{"compound": "butanal adsorbed on bare Ru(0001)", "system": "molecular adsorbate, areal density 0.99 nm⁻²", "method": "rev-vdW-DF2", "shortest interfacial C-Ru bond, adsorbate C to substrate Ru [Å]": 2.18}